Relaxed structures from a DFT study of H2O adsorbed on Mo(321) precovered with 7.2 Cl per nm²

They can include metastable forms and reference structures, such as a clean host or a free molecule. Learned potentials proposed many of the starting structures, and made any amorphous part.

A slab (Cl8H2Mo66O), relaxed in rev-vdW-DF2 with the first 30 atoms held:
77
Lattice="9.9571 0 0 -1.9914 11.1768 0 0 0 25" pbc="T T F"
Mo 0 0 6
Mo 7.966 1.863 6
Mo 5.974 3.726 6
Mo 3.983 5.588 6
Mo 1.991 7.451 6
Mo 0 9.314 6
Mo 2.987 0.532 6.841
Mo 0.996 2.395 6.841
Mo 8.961 4.258 6.841
Mo 6.97 6.121 6.841
Mo 4.978 7.983 6.841
Mo 2.987 9.846 6.841
Mo 5.974 1.065 7.683
Mo 3.983 2.927 7.683
Mo 1.991 4.79 7.683
Mo 0 6.653 7.683
Mo 7.966 8.516 7.683
Mo 5.974 10.379 7.683
Mo 8.961 1.597 8.525
Mo 6.97 3.46 8.525
Mo 4.978 5.322 8.525
Mo 2.987 7.185 8.525
Mo 0.996 9.048 8.525
Mo -0.996 10.911 8.525
Mo 3.983 0.266 9.366
Mo 1.991 2.129 9.366
Mo 0 3.992 9.366
Mo 7.966 5.854 9.366
Mo 5.974 7.717 9.366
Mo 3.983 9.58 9.366
Mo 6.985 0.81 10.228
Mo 5 2.663 10.209
Mo 3.009 4.537 10.224
Mo 1.021 6.389 10.209
Mo -0.984 8.259 10.23
Mo 6.994 10.109 10.209
Mo 0.042 1.295 11.062
Mo 8.001 3.176 11.064
Mo 6.022 5.032 11.059
Mo 4.021 6.91 11.074
Mo 2.039 8.755 11.064
Mo 0.038 10.623 11.076
Mo 1.026 3.718 11.831
Mo 4.992 0.017 11.863
Mo 2.994 1.865 11.904
Mo -0.981 5.581 11.894
Mo 6.988 7.468 11.872
Mo 4.988 9.318 11.903
Mo 7.976 0.451 12.704
Mo 3.988 4.192 12.707
Mo 0.009 7.908 12.714
Mo 5.963 2.33 12.806
Mo 2.005 6.042 12.792
Mo 7.948 9.754 12.831
Mo 0.983 1.198 13.498
Mo 8.961 2.89 13.463
Mo 6.959 4.943 13.498
Mo 4.996 6.622 13.467
Mo 2.983 8.672 13.513
Mo 0.997 10.336 13.467
Mo 0.027 5.224 14.223
Mo 3.984 1.594 14.317
Mo 5.988 9.03 14.347
Mo 1.872 3.419 14.39
Mo 7.919 7.123 14.408
Mo 3.885 10.887 14.373
Cl 7.088 3.107 15.146
Cl 3.073 6.832 15.129
Cl -0.905 10.532 15.13
Cl 3.799 3.51 15.96
Cl 5.684 10.799 16.045
Cl -0.449 6.38 16.264
Cl 4.517 0.293 16.36
Cl 6.599 7.749 16.377
O 1.013 3.074 16.507
H 0.102 3.332 16.742
H 1.617 3.366 17.22

A slab (Cl8H2Mo66O), relaxed in rev-vdW-DF2 with the first 30 atoms held:
77
Lattice="9.9571 0 0 -1.9914 11.1768 0 0 0 25" pbc="T T F"
Mo 0 0 6
Mo 7.966 1.863 6
Mo 5.974 3.726 6
Mo 3.983 5.588 6
Mo 1.991 7.451 6
Mo 0 9.314 6
Mo 2.987 0.532 6.841
Mo 0.996 2.395 6.841
Mo 8.961 4.258 6.841
Mo 6.97 6.121 6.841
Mo 4.978 7.983 6.841
Mo 2.987 9.846 6.841
Mo 5.974 1.065 7.683
Mo 3.983 2.927 7.683
Mo 1.991 4.79 7.683
Mo 0 6.653 7.683
Mo 7.966 8.516 7.683
Mo 5.974 10.379 7.683
Mo 8.961 1.597 8.525
Mo 6.97 3.46 8.525
Mo 4.978 5.322 8.525
Mo 2.987 7.185 8.525
Mo 0.996 9.048 8.525
Mo -0.996 10.911 8.525
Mo 3.983 0.266 9.366
Mo 1.991 2.129 9.366
Mo 0 3.992 9.366
Mo 7.966 5.854 9.366
Mo 5.974 7.717 9.366
Mo 3.983 9.58 9.366
Mo 6.984 0.817 10.215
Mo 5 2.66 10.21
Mo 3 4.535 10.235
Mo 1.018 6.384 10.21
Mo -0.979 8.259 10.226
Mo 6.999 10.113 10.199
Mo 0.052 1.305 11.062
Mo 8.003 3.183 11.077
Mo 6.018 5.029 11.065
Mo 4.017 6.898 11.071
Mo 2.035 8.75 11.059
Mo 0.045 10.631 11.076
Mo 5.005 0.01 11.869
Mo 3.004 1.858 11.904
Mo 1.005 3.731 11.868
Mo -0.989 5.589 11.907
Mo 6.983 7.471 11.863
Mo 4.99 9.305 11.866
Mo 7.971 0.46 12.662
Mo 3.99 4.178 12.709
Mo 0.005 7.91 12.706
Mo 5.955 2.338 12.829
Mo 1.967 6.038 12.828
Mo 7.959 9.78 12.794
Mo 0.991 1.194 13.518
Mo 8.957 2.876 13.477
Mo 6.961 4.95 13.509
Mo 4.979 6.62 13.465
Mo 2.989 8.652 13.499
Mo 1.009 10.338 13.469
Mo -0.011 5.307 14.338
Mo 5.967 9.06 14.298
Mo 3.947 10.841 14.322
Mo 4.007 1.565 14.353
Mo 1.911 3.397 14.369
Mo 7.881 7.174 14.38
Cl 7.04 3.111 15.135
Cl 3.072 6.81 15.121
Cl -0.861 10.539 15.173
H 8.486 0.408 15.494
O 5.844 10.882 15.769
Cl 3.676 3.277 16.081
Cl -0.31 7.023 16.076
Cl 0.526 3.921 16.342
Cl 4.82 0.255 16.391
Cl 6.523 7.888 16.382
H 5.804 10.811 16.748

A slab (Cl8H2Mo66O), relaxed in rev-vdW-DF2 with the first 30 atoms held:
77
Lattice="9.9571 0 0 -1.9914 11.1768 0 0 0 25" pbc="T T F"
Mo 0 0 6
Mo 7.966 1.863 6
Mo 5.974 3.726 6
Mo 3.983 5.588 6
Mo 1.991 7.451 6
Mo 0 9.314 6
Mo 2.987 0.532 6.841
Mo 0.996 2.395 6.841
Mo 8.961 4.258 6.841
Mo 6.97 6.121 6.841
Mo 4.978 7.983 6.841
Mo 2.987 9.846 6.841
Mo 5.974 1.065 7.683
Mo 3.983 2.927 7.683
Mo 1.991 4.79 7.683
Mo 0 6.653 7.683
Mo 7.966 8.516 7.683
Mo 5.974 10.379 7.683
Mo 8.961 1.597 8.525
Mo 6.97 3.46 8.525
Mo 4.978 5.322 8.525
Mo 2.987 7.185 8.525
Mo 0.996 9.048 8.525
Mo -0.996 10.911 8.525
Mo 3.983 0.266 9.366
Mo 1.991 2.129 9.366
Mo 0 3.992 9.366
Mo 7.966 5.854 9.366
Mo 5.974 7.717 9.366
Mo 3.983 9.58 9.366
Mo 6.992 0.819 10.213
Mo 4.996 2.682 10.227
Mo 3.006 4.517 10.223
Mo 1.022 6.39 10.197
Mo -0.984 8.267 10.211
Mo 6.986 10.113 10.209
Mo 0.051 1.306 11.056
Mo 8 3.194 11.075
Mo 6.018 5.036 11.104
Mo 4.019 6.9 11.059
Mo 2.024 8.766 11.055
Mo 0.028 10.64 11.074
Mo 2.999 11.165 11.817
Mo 3.016 1.854 11.929
Mo 1.042 3.754 11.864
Mo -0.974 5.577 11.87
Mo 6.981 7.462 11.889
Mo 4.993 9.337 11.87
Mo 7.961 0.461 12.719
Mo 0.001 7.904 12.653
Mo 5.999 2.294 12.769
Mo 3.982 4.208 12.818
Mo 1.982 6.07 12.759
Mo 7.947 9.786 12.813
Mo 8.998 2.912 13.443
Mo 0.978 1.22 13.494
Mo 4.97 6.805 13.455
Mo 2.981 8.525 13.474
Mo 6.998 4.896 13.608
Mo 1.001 10.354 13.575
Mo 4.024 1.449 14.266
Mo 0.068 5.356 14.308
Mo 7.941 7.113 14.326
Mo 3.95 10.91 14.278
Mo 1.915 3.4 14.441
Mo 5.98 9.018 14.402
Cl 4.845 5.07 15.13
Cl -1.057 10.591 15.131
Cl 7.213 2.944 15.15
Cl 1.945 9.058 15.717
O -0.229 7.035 15.815
H 0.515 7.727 15.794
Cl 3.267 2.356 16.333
Cl 5.25 10.577 16.267
Cl 0.655 4.239 16.422
Cl 6.848 7.769 16.407
H -0.395 6.785 16.75

A slab (Cl8H2Mo66O), relaxed in rev-vdW-DF2 with the first 30 atoms held:
77
Lattice="9.9571 0 0 -1.9914 11.1768 0 0 0 25" pbc="T T F"
Mo 0 0 6
Mo 7.966 1.863 6
Mo 5.974 3.726 6
Mo 3.983 5.588 6
Mo 1.991 7.451 6
Mo 0 9.314 6
Mo 2.987 0.532 6.841
Mo 0.996 2.395 6.841
Mo 8.961 4.258 6.841
Mo 6.97 6.121 6.841
Mo 4.978 7.983 6.841
Mo 2.987 9.846 6.841
Mo 5.974 1.065 7.683
Mo 3.983 2.927 7.683
Mo 1.991 4.79 7.683
Mo 0 6.653 7.683
Mo 7.966 8.516 7.683
Mo 5.974 10.379 7.683
Mo 8.961 1.597 8.525
Mo 6.97 3.46 8.525
Mo 4.978 5.322 8.525
Mo 2.987 7.185 8.525
Mo 0.996 9.048 8.525
Mo -0.996 10.911 8.525
Mo 3.983 0.266 9.366
Mo 1.991 2.129 9.366
Mo 0 3.992 9.366
Mo 7.966 5.854 9.366
Mo 5.974 7.717 9.366
Mo 3.983 9.58 9.366
Mo 6.991 0.801 10.209
Mo 4.999 2.675 10.225
Mo 3.012 4.526 10.21
Mo 1.008 6.395 10.232
Mo -0.972 8.246 10.208
Mo 6.984 10.124 10.228
Mo 0.035 1.314 11.065
Mo 8.014 3.169 11.06
Mo 6.013 5.047 11.074
Mo 4.03 6.891 11.064
Mo 2.029 8.759 11.074
Mo 0.042 10.61 11.059
Mo 3.015 1.857 11.831
Mo 4.986 0.003 11.902
Mo 1.012 3.717 11.901
Mo -0.978 5.605 11.871
Mo 6.979 7.455 11.903
Mo 4.991 9.331 11.863
Mo 5.98 2.331 12.706
Mo 2.002 6.046 12.713
Mo 7.975 9.765 12.702
Mo 7.954 0.469 12.807
Mo 3.994 4.178 12.796
Mo -0.019 7.895 12.828
Mo 0.994 1.024 13.463
Mo 8.952 3.082 13.501
Mo 6.987 4.761 13.468
Mo 4.976 6.809 13.513
Mo 2.989 8.473 13.465
Mo 0.981 10.508 13.489
Mo 2.023 3.359 14.244
Mo 7.978 7.17 14.347
Mo 3.983 10.906 14.315
Mo 3.862 1.56 14.385
Mo -0.052 5.267 14.405
Mo 5.877 9.024 14.372
Cl 9.073 1.24 15.136
Cl 5.064 4.965 15.123
Cl 1.088 8.677 15.141
Cl 5.775 1.627 15.976
Cl 7.677 8.94 16.052
Cl 1.568 4.607 16.228
Cl 8.579 5.881 16.375
Cl 4.506 9.594 16.359
H 2.293 0.517 16.519
O 2.957 1.233 16.494
H 3.675 1.011 17.125

A slab (Cl8H2Mo66O), relaxed in rev-vdW-DF2 with the first 30 atoms held:
77
Lattice="9.9571 0 0 -1.9914 11.1768 0 0 0 25" pbc="T T F"
Mo 0 0 6
Mo 7.966 1.863 6
Mo 5.974 3.726 6
Mo 3.983 5.588 6
Mo 1.991 7.451 6
Mo 0 9.314 6
Mo 2.987 0.532 6.841
Mo 0.996 2.395 6.841
Mo 8.961 4.258 6.841
Mo 6.97 6.121 6.841
Mo 4.978 7.983 6.841
Mo 2.987 9.846 6.841
Mo 5.974 1.065 7.683
Mo 3.983 2.927 7.683
Mo 1.991 4.79 7.683
Mo 0 6.653 7.683
Mo 7.966 8.516 7.683
Mo 5.974 10.379 7.683
Mo 8.961 1.597 8.525
Mo 6.97 3.46 8.525
Mo 4.978 5.322 8.525
Mo 2.987 7.185 8.525
Mo 0.996 9.048 8.525
Mo -0.996 10.911 8.525
Mo 3.983 0.266 9.366
Mo 1.991 2.129 9.366
Mo 0 3.992 9.366
Mo 7.966 5.854 9.366
Mo 5.974 7.717 9.366
Mo 3.983 9.58 9.366
Mo 6.988 0.81 10.224
Mo 5.003 2.662 10.206
Mo 3.002 4.533 10.232
Mo 1.019 6.385 10.206
Mo -0.981 8.259 10.229
Mo 6.991 10.113 10.21
Mo 0.05 1.305 11.062
Mo 8.007 3.181 11.073
Mo 6.023 5.029 11.062
Mo 4.02 6.9 11.075
Mo 2.035 8.747 11.059
Mo 0.033 10.627 11.065
Mo 4.997 0.002 11.838
Mo 3.005 1.852 11.906
Mo 1.015 3.737 11.868
Mo -0.983 5.587 11.9
Mo 6.984 7.468 11.867
Mo 4.984 9.312 11.902
Mo 7.969 0.462 12.699
Mo 3.997 4.179 12.701
Mo 0.011 7.904 12.701
Mo 5.969 2.325 12.804
Mo 1.976 6.042 12.823
Mo 7.945 9.78 12.815
Mo 0.992 10.335 13.447
Mo 0.988 1.212 13.511
Mo 8.975 2.889 13.468
Mo 6.971 4.94 13.509
Mo 4.983 6.616 13.467
Mo 2.976 8.656 13.504
Mo 4.021 1.547 14.291
Mo 0.011 5.299 14.342
Mo 5.96 9.04 14.345
Mo 3.909 10.882 14.344
Mo 1.929 3.41 14.381
Mo 7.88 7.149 14.363
Cl 7.073 3.097 15.131
Cl 3.074 6.803 15.123
Cl -0.882 10.551 15.155
Cl -0.274 7.064 16.048
Cl 3.701 3.093 16.142
Cl 5.584 10.794 16.127
O 4.53 0.084 16.24
Cl 0.586 3.966 16.365
Cl 6.516 7.681 16.35
H 1.981 10.479 16.435
H 4.929 0.409 17.075

A slab (Cl8Mo66), relaxed in rev-vdW-DF2 with the first 30 atoms held:
74
Lattice="9.9571 0 0 -1.9914 11.1768 0 0 0 25" pbc="T T F"
Mo 0 0 6
Mo 7.966 1.863 6
Mo 5.974 3.726 6
Mo 3.983 5.588 6
Mo 1.991 7.451 6
Mo 0 9.314 6
Mo 2.987 0.532 6.841
Mo 0.996 2.395 6.841
Mo 8.961 4.258 6.841
Mo 6.97 6.121 6.841
Mo 4.978 7.983 6.841
Mo 2.987 9.846 6.841
Mo 5.974 1.065 7.683
Mo 3.983 2.927 7.683
Mo 1.991 4.79 7.683
Mo 0 6.653 7.683
Mo 7.966 8.516 7.683
Mo 5.974 10.379 7.683
Mo 8.961 1.597 8.525
Mo 6.97 3.46 8.525
Mo 4.978 5.322 8.525
Mo 2.987 7.185 8.525
Mo 0.996 9.048 8.525
Mo -0.996 10.911 8.525
Mo 3.983 0.266 9.366
Mo 1.991 2.129 9.366
Mo 0 3.992 9.366
Mo 7.966 5.854 9.366
Mo 5.974 7.717 9.366
Mo 3.983 9.58 9.366
Mo 6.983 0.821 10.219
Mo 5.002 2.661 10.209
Mo 2.999 4.534 10.234
Mo 1.015 6.386 10.208
Mo -0.983 8.264 10.226
Mo 6.999 10.121 10.199
Mo 0.049 1.308 11.061
Mo 8.006 3.179 11.082
Mo 6.019 5.029 11.067
Mo 4.015 6.896 11.062
Mo 2.028 8.751 11.057
Mo 0.046 10.635 11.079
Mo 4.989 9.301 11.828
Mo 5.014 0.008 11.882
Mo 3.008 1.859 11.905
Mo 1.008 3.739 11.864
Mo -0.986 5.591 11.908
Mo 6.983 7.48 11.861
Mo 7.988 0.447 12.706
Mo 3.994 4.178 12.714
Mo 0 7.911 12.706
Mo 5.954 2.343 12.833
Mo 1.968 6.041 12.83
Mo 7.959 9.786 12.807
Mo 1.006 1.205 13.503
Mo 8.966 2.892 13.475
Mo 6.964 4.961 13.513
Mo 4.977 6.624 13.46
Mo 2.976 8.638 13.477
Mo 0.999 10.347 13.48
Mo -0.012 5.325 14.339
Mo 5.914 9.044 14.289
Mo 4.041 10.802 14.27
Mo 4.012 1.569 14.368
Mo 1.941 3.392 14.373
Mo 7.912 7.176 14.386
Cl 7.037 3.113 15.113
Cl 3.073 6.813 15.125
Cl -0.894 10.555 15.148
Cl 3.622 3.202 16.144
Cl -0.313 6.999 16.106
Cl 5.157 0.392 16.341
Cl 0.496 3.898 16.307
Cl 6.637 8.158 16.379
